First-principles data

cubic CaAl2 (Fd-3m), interstitial Al, Al-Al dumbbell interstitial at an Al site, most stable configuration found by r2SCAN + dilute-defect thermodynamics (remark: not checked against measurements) → E_f^eff (300 °C, stoichiometric) 3.18 eV, apparent defect formation energy at 300 °C, 0.2 at.% excess Al 2.74 eV, apparent defect formation energy at 300 °C, 0.2 at.% excess Ca 3.85 eV
Cu2Al3 (P-3m1), Cu on Al's site, site of multiplicity 2 and symmetry 3m. by PBEsol + dilute-defect thermodynamics (remark: not checked against measurements) → E_f^eff (300 °C, stoichiometric) 0.20 eV, apparent defect formation energy at 300 °C, 0.2 at.% excess Al 0.25 eV, apparent defect formation energy at 300 °C, 0.2 at.% excess Cu 0.15 eV
Mo3Al (Pm-3n), Al vacancy by r2SCAN + dilute-defect thermodynamics (remark: this method missed its lab check on diffusion in compounds) → E_f^eff (300 °C, stoichiometric) 3.08 eV, apparent defect formation energy at 300 °C, 0.2 at.% excess Al 4.11 eV, apparent defect formation energy at 300 °C, 0.2 at.% excess Mo 2.06 eV
orthorhombic Al3Ni5 (Cmmm), interstitial Al, (Al-Ni)_Ni split interstitial, axis close to ⟨100⟩, lattice parameter a smaller than b by RPBE + dilute-defect thermodynamics (remark: not checked against measurements) → E_f^eff (300 °C, stoichiometric) 4.05 eV, apparent defect formation energy at 300 °C, 0.2 at.% excess Al 3.80 eV, apparent defect formation energy at 300 °C, 0.2 at.% excess Ni 4.31 eV
orthorhombic Rh2Si (Pnma), Rh vacancy defect, 4-fold Wyckoff position with site symmetry .m., lowest-energy such configuration found by r2SCAN + dilute-defect thermodynamics (remark: this method missed its lab check on diffusion in compounds) → E_f^eff (300 °C, stoichiometric) 1.41 eV, apparent defect formation energy at 300 °C, 0.2 at.% excess Rh 1.88 eV, apparent defect formation energy at 300 °C, 0.2 at.% excess Si 0.50 eV
tetragonal ZrAl3 (I4/mmm), antisite Al on the Zr sublattice, D0_23 structure by RPBE + dilute-defect thermodynamics (remark: not checked against measurements) → E_f^eff (300 °C, stoichiometric) 1.84 eV, apparent defect formation energy at 300 °C, 0.2 at.% excess Al -0.01 eV, apparent defect formation energy at 300 °C, 0.2 at.% excess Zr 3.27 eV
cubic Ni3Si (Pm-3m), Si vacancy defect by RPBE + dilute-defect thermodynamics (remark: the same calculation in r2SCAN missed its lab check on diffusion in compounds; uses lower magnetic states in which it wasn't relaxed) → E_f^eff (300 °C, stoichiometric) 1.94 eV, apparent defect formation energy at 300 °C, 0.2 at.% excess Ni 1.16 eV, apparent defect formation energy at 300 °C, 0.2 at.% excess Si 2.71 eV
tetragonal Mo5Si3 (I4/mcm), Mo vacancy defect, site point group -42m, Wyckoff multiplicity 4 by RPBE + dilute-defect thermodynamics (remark: the same calculation in r2SCAN missed its lab check on diffusion in compounds) → E_f^eff (300 °C, stoichiometric) 1.00 eV, apparent defect formation energy at 300 °C, 0.2 at.% excess Mo 1.38 eV, apparent defect formation energy at 300 °C, 0.2 at.% excess Si 0.40 eV
tetragonal TiAl3 (I4/mmm), Ti vacancy defect, D0₂₂ phase by RPBE + dilute-defect thermodynamics (remark: the same calculation in r2SCAN missed its lab check on diffusion in compounds) → E_f^eff (300 °C, stoichiometric) 1.30 eV, apparent defect formation energy at 300 °C, 0.2 at.% excess Al 0.39 eV, apparent defect formation energy at 300 °C, 0.2 at.% excess Ti 2.23 eV
hexagonal Ti5Si3 (P6_3/mcm), antisite–interstitial pair (Ti_Si + Si_i), energetically most favorable configuration among those sampled by RPBE + dilute-defect thermodynamics (remark: not checked against measurements) → E_f^eff (300 °C, stoichiometric) 2.50 eV, apparent defect formation energy at 300 °C, 0.2 at.% excess Si 3.37 eV, apparent defect formation energy at 300 °C, 0.2 at.% excess Ti 1.95 eV
orthorhombic AlCu3 (Pmmn), antisite Cu on the Al sublattice, with lattice parameters ordered a < b by r2SCAN + dilute-defect thermodynamics (remark: not checked against measurements) → E_f^eff (300 °C, stoichiometric) 0.37 eV, apparent defect formation energy at 300 °C, 0.2 at.% excess Al 0.72 eV, apparent defect formation energy at 300 °C, 0.2 at.% excess Cu 0.02 eV
Zr2Si (I4/mcm), Zr vacancy by PBEsol + dilute-defect thermodynamics (remark: the same calculation in r2SCAN missed its lab check on diffusion in compounds) → E_f^eff (300 °C, stoichiometric) 3.88 eV, apparent defect formation energy at 300 °C, 0.2 at.% excess Si 3.07 eV, apparent defect formation energy at 300 °C, 0.2 at.% excess Zr 4.90 eV
tetragonal Pt2Si (I4/mmm), Pt vacancy defect by PBEsol + dilute-defect thermodynamics (remark: the same calculation in r2SCAN missed its lab check on diffusion in compounds) → E_f^eff (300 °C, stoichiometric) 1.29 eV, apparent defect formation energy at 300 °C, 0.2 at.% excess Pt 1.94 eV, apparent defect formation energy at 300 °C, 0.2 at.% excess Si 0.37 eV
orthorhombic ScSi (Cmcm), interstitial Si, non-split, open-site interstitial, lowest E_f of those found by r2SCAN + dilute-defect thermodynamics (remark: not checked against measurements) → E_f^eff (300 °C, stoichiometric) 3.33 eV, apparent defect formation energy at 300 °C, 0.2 at.% excess Sc 5.45 eV, apparent defect formation energy at 300 °C, 0.2 at.% excess Si 1.84 eV
orthorhombic CaSi (Cmcm), interstitial Si, non-split, open-site interstitial, lowest E_f of those found by r2SCAN + dilute-defect thermodynamics (remark: not checked against measurements; uses lower magnetic states in which it wasn't relaxed) → E_f^eff (300 °C, stoichiometric) 2.56 eV, apparent defect formation energy at 300 °C, 0.2 at.% excess Ca 3.97 eV, apparent defect formation energy at 300 °C, 0.2 at.% excess Si 1.40 eV
tetragonal Hf2Si (I4/mcm), antisite–interstitial pair (Hf_Si + Si_i), energetically most favorable configuration among those sampled by PBEsol + dilute-defect thermodynamics (remark: not checked against measurements) → E_f^eff (300 °C, stoichiometric) 7.19 eV, apparent defect formation energy at 300 °C, 0.2 at.% excess Hf 6.04 eV, apparent defect formation energy at 300 °C, 0.2 at.% excess Si 8.05 eV
tetragonal TaAl3 (I4/mmm), antisite Al on the Ta sublattice, D0₂₂ phase by RPBE + dilute-defect thermodynamics (remark: not checked against measurements) → E_f^eff (300 °C, stoichiometric) 2.17 eV, apparent defect formation energy at 300 °C, 0.2 at.% excess Al 0.63 eV, apparent defect formation energy at 300 °C, 0.2 at.% excess Ta 3.33 eV
cubic AlIr (Pm-3m), antisite Al on the Ir sublattice by PBEsol + dilute-defect thermodynamics (remark: not checked against measurements; pairs of vacancies form at almost no cost in this crystal) → E_f^eff (300 °C, stoichiometric) 3.01 eV, apparent defect formation energy at 300 °C, 0.2 at.% excess Al 2.79 eV, apparent defect formation energy at 300 °C, 0.2 at.% excess Ir 3.23 eV
cubic OsSi (Pm-3m), antisite Os on the Si sublattice by RPBE + dilute-defect thermodynamics (remark: not checked against measurements; uses lower magnetic states in which it wasn't relaxed) → E_f^eff (300 °C, stoichiometric) 3.87 eV, apparent defect formation energy at 300 °C, 0.2 at.% excess Os 1.93 eV, apparent defect formation energy at 300 °C, 0.2 at.% excess Si 5.80 eV
cubic LuAl3 (Pm-3m), interstitial Lu, non-split, open-site interstitial, lowest E_f of those found by RPBE + dilute-defect thermodynamics (remark: not checked against measurements) → E_f^eff (300 °C, stoichiometric) 3.12 eV, apparent defect formation energy at 300 °C, 0.2 at.% excess Al 4.15 eV, apparent defect formation energy at 300 °C, 0.2 at.% excess Lu 1.67 eV
hexagonal Al3Zr4 (P6/mmm), interstitial Zr, non-split, open-site interstitial, lowest E_f of those found by PBEsol + dilute-defect thermodynamics (remark: not checked against measurements) → E_f^eff (300 °C, stoichiometric) 4.76 eV, apparent defect formation energy at 300 °C, 0.2 at.% excess Al 5.37 eV, apparent defect formation energy at 300 °C, 0.2 at.% excess Zr 4.16 eV
HfSi2 (Cmcm), interstitial Hf, in an open site, not as a dumbbell, lowest such form found by RPBE + dilute-defect thermodynamics (remark: not checked against measurements) → E_f^eff (300 °C, stoichiometric) 5.76 eV, apparent defect formation energy at 300 °C, 0.2 at.% excess Hf 4.62 eV, apparent defect formation energy at 300 °C, 0.2 at.% excess Si 6.32 eV
cubic AlSc (Pm-3m), antisite Al on the Sc sublattice by r2SCAN + dilute-defect thermodynamics (remark: not checked against measurements) → E_f^eff (300 °C, stoichiometric) 1.13 eV, apparent defect formation energy at 300 °C, 0.2 at.% excess Al 0.00 eV, apparent defect formation energy at 300 °C, 0.2 at.% excess Sc 1.95 eV
tetragonal W5Si3 (I4/mcm), Si vacancy defect, on the 8-fold Wyckoff site (m.2m) by PBEsol + dilute-defect thermodynamics (remark: the same calculation in r2SCAN missed its lab check on diffusion in compounds) → E_f^eff (300 °C, stoichiometric) 1.67 eV, apparent defect formation energy at 300 °C, 0.2 at.% excess Si 2.62 eV, apparent defect formation energy at 300 °C, 0.2 at.% excess W 1.31 eV
monoclinic AlAu (P2_1/m), interstitial Al, Al-Al dumbbell on Al's site, oriented about ⟨010⟩, cell with β = 92° by r2SCAN + dilute-defect thermodynamics (remark: not checked against measurements) → E_f^eff (300 °C, stoichiometric) 2.03 eV, apparent defect formation energy at 300 °C, 0.2 at.% excess Al 1.60 eV, apparent defect formation energy at 300 °C, 0.2 at.% excess Au 2.59 eV
cubic LaAl2 (Fd-3m), Al vacancy defect by PBEsol + dilute-defect thermodynamics (remark: the same calculation in r2SCAN missed its lab check on diffusion in compounds) → E_f^eff (300 °C, stoichiometric) 1.48 eV, apparent defect formation energy at 300 °C, 0.2 at.% excess Al 1.97 eV, apparent defect formation energy at 300 °C, 0.2 at.% excess La 0.83 eV
AuAl2 (Fm-3m), Au on Al's site by PBEsol + dilute-defect thermodynamics (remark: not checked against measurements) → E_f^eff (300 °C, stoichiometric) 1.35 eV, apparent defect formation energy at 300 °C, 0.2 at.% excess Al 2.67 eV, apparent defect formation energy at 300 °C, 0.2 at.% excess Au 0.00 eV
tetragonal NbAl3 (I4/mmm), antisite Al on the Nb sublattice, D0₂₂ phase by RPBE + dilute-defect thermodynamics (remark: not checked against measurements) → E_f^eff (300 °C, stoichiometric) 2.61 eV, apparent defect formation energy at 300 °C, 0.2 at.% excess Al 0.45 eV, apparent defect formation energy at 300 °C, 0.2 at.% excess Nb 4.23 eV
tetragonal Al2Cu (I4/mcm), antisite Al on the Cu sublattice by PBEsol + dilute-defect thermodynamics (remark: not checked against measurements) → E_f^eff (300 °C, stoichiometric) 0.68 eV, apparent defect formation energy at 300 °C, 0.2 at.% excess Al 0.00 eV, apparent defect formation energy at 300 °C, 0.2 at.% excess Cu 1.37 eV
orthorhombic ReAl6 (Cmcm), Al vacancy defect, on the 8-fold Wyckoff site (m..) by PBEsol + dilute-defect thermodynamics (remark: the same calculation in r2SCAN missed its lab check on diffusion in compounds) → E_f^eff (300 °C, stoichiometric) 1.25 eV, apparent defect formation energy at 300 °C, 0.2 at.% excess Al 1.43 eV, apparent defect formation energy at 300 °C, 0.2 at.% excess Re 0.99 eV
tetragonal Al3Os2 (I4/mmm), interstitial Os, non-split, open-site interstitial, lowest E_f of those found by RPBE + dilute-defect thermodynamics (remark: not checked against measurements; uses lower magnetic states in which it wasn't relaxed) → E_f^eff (300 °C, stoichiometric) 6.41 eV, apparent defect formation energy at 300 °C, 0.2 at.% excess Al 7.18 eV, apparent defect formation energy at 300 °C, 0.2 at.% excess Os 5.63 eV
cubic RhSi (P2_13), interstitial Si, Si-Si dumbbell interstitial at an Si site, most stable configuration found by r2SCAN + dilute-defect thermodynamics (remark: not checked against measurements) → E_f^eff (300 °C, stoichiometric) 5.54 eV, apparent defect formation energy at 300 °C, 0.2 at.% excess Rh 6.62 eV, apparent defect formation energy at 300 °C, 0.2 at.% excess Si 4.41 eV